Calculated properties

LaGeBO<sub>5</sub> (LBGO) (P3<sub>1</sub>) by r²SCAN -> absolute value of eQV_zz/h at the germanium nucleus 48.9 MHz, max. NQR freq. (Ge) 7.59 MHz, main component V<sub>zz</sub> of the EFG tensor at B 0.50 ×10²¹ V/m², asymmetry parameter η of the B EFG tensor 0.86, absolute value of eQV_zz/h at the boron nucleus 0.493 MHz, max. NQR freq. (B) 0.276 MHz
Na2SnCl6 (P21/c) by r2SCAN+rVV10 -> NN Sn–Cl separation 2.44 Å, NN Na–Cl separation 2.80 Å